rhombohedral FeCoSi4(01-12) surface in R-3m, no. 166
functional: r²SCAN
γ_surf: 1.55 J/m^2

rhombohedral KAu3SnSi2Te6(11-20) surface in R3, no. 146
functional: r2SCAN+rVV10
remark: may be polar
γ_surf: 0.33 J/m^2

monoclinic Zr8Ta3SbO26(116) surface in C2, no. 5
functional: r²SCAN
γ_surf: 1.41 J/m^2

cubic Ta3Ru(110) surface in Fm-3m, no. 225
functional: r²SCAN
γ_surf: 2.76 J/m^2

Co6Ni8CuGa in I4/mmm, (111) surface
functional: r²SCAN
γ_surf: 2.05 J/m^2

cubic perovskite BaSiO3 in Pm-3m, (210) surface
functional: r²SCAN
remark: perhaps lowered by a distortion
γ_surf: 0.59 J/m^2

trigonal ZnSn4Te5(11-20) surface in P3m1, no. 156
functional: r2SCAN+rVV10
γ_surf: 0.41 J/m^2

MgZn4InGaO8 in R3m, (11-20) surface
functional: r²SCAN
γ_surf: 1.18 J/m^2